crystal; system; method; remark; result
α-cristobalite SiO2(101) with 4.9 single silanols per nm²; band of the O-H stretch of OH bonded to Si (2 modes per cell) at the reacting site before the step O-H* + InMe3 → O-InMe2* + CH4, 1.6 nm² cell; PBEsol; -; average length of the stretching bonds 0.979 Å
otherwise Cl-passivated Si(001)-(2×1) surface; band of the symmetric As-Cl stretch of Cl bonded to As (one mode per cell) at the reacting site after the step AsCl3(g) → AsCl2* + Cl* (at the two atoms of one dimer (bare Si and bare Si)), in-plane cell area of 2.4 nm²; r2SCAN+rVV10; the product may have lower forms; "average length of the stretching bonds 2.182 Å; interatomic force constant along the bond axis, from the Cartesian Hessian 12.3 eV/Å²"